## HfSiGe2O8 [C2/m], C2/m order with 67% unlike pairs
DFT-HSE06 results
cell volume per atom: 10 Å^3/atom

## rhombohedral Ca2Rh3Pt [R-3m], at 2.5 GPa
DFT (LDA) results
cell volume per atom: 17 Å^3/atom

## hexagonal CrV2WN4 [P-6m2], +1.5% uniaxial strain along [0001]
DFT-r2SCAN results
unit-cell edge length a: 2.767 Å
length of lattice vector c: 10.83 Å
density ρ: 9.104 g/cm³
⟨d_NN⟩: 2.083 Å
minimum first-shell distance around V: 2.057 Å
d_max from V to its first coordination shell: 2.116 Å

## cubic ZnNi3S4 [P-43m]
PET-OMat-S (machine-learned potential) results
formation energy from the elements: -0.2 eV per atom